{"formula": "bixbyite diindium trioxide", "sg": "Ia-3, no. 206", "case": "fluorine–carbon defect pair (F_O–C_O), charge 0, spin 1/2, about C1 symmetry, nucleus: In with 5 O at 2.18 to 2.21 Å and 1 C at 2.33 Å, 2.33 Å from the atom with the most spin", "xc": "HSE06", "remark": "this charge is never the stable one; the isotropic part lacks core polarization", "A_iso(¹¹⁵In) [MHz]": 380, "axial component of the ¹¹⁵In hyperfine tensor, (A∥ − a_iso)/2 [MHz]": 38.1}